Crystal & Space group & Theory & Remark & Result \\
\hline
Ti$_2$Co$_3$Al$_2$ & R3m & DFT (PBEsol) & - & formation energy -0.15 eV/atom \\
Ti$_3$MoPd$_2$ & P$\bar{3}$m1 & DFT (r2SCAN) & doubtful: it includes the strain energy of another functional's geometry & formation energy -0.43 eV/atom \\
CsAgO & I4/mmm & PET-OMAD-S (machine-learned potential) & - & elastic constant C44 5.91 GPa; Poisson's ratio (Hill average) 0.333; longitudinal speed of sound in a polycrystal 2.692 km/s; transverse speed of sound in a polycrystal 1.347 km/s; elastic Debye temperature 151.6 K \\
Ag$_6$SbPTe$_6$ & R3m & MACE-MPA-0 (machine-learned potential) & - & lowest optical phonon at the zone centre (negative if imaginary) 13.07 cm⁻¹ \\
Sc$_2$CoIn$_8$ & P4/mmm & DFT (PBEsol) & - & theoretical band gap 0.00 eV \\
UNi$_2$P$_2$O$_{10}$ & P$\bar{1}$ & HISS & - & theoretical smallest direct gap 4.910 eV; hole mass (harmonic mean over directions) 2.325 m_e; largest spin moment on one atom 1.755 μB \\
Sn$_2$VS$_3$Te$_3$ & P3m1 & rev-vdW-DF2 & - & volume 25.2 Å³/atom \\
MgTiCuGa & Pmmm & PET-OMat-S (machine-learned potential) & - & lowest optical phonon at the zone centre (negative if imaginary) 82.80 cm⁻¹ \\